DFT results

chalcopyrite ZnSiN₂ by a learned potential, quasi-harmonic to first order, on a structure that the potential relaxed and DFT didn't => MLIP-predicted c-axis CTE at room temperature 0.4 ppm/K
ZrHf₂O₆ (P4₂/mnm, #136) by a learned potential, quasi-harmonic to first order, on a structure that the potential relaxed and DFT didn't => MLIP-predicted c-axis CTE at room temperature 4.9 ppm/K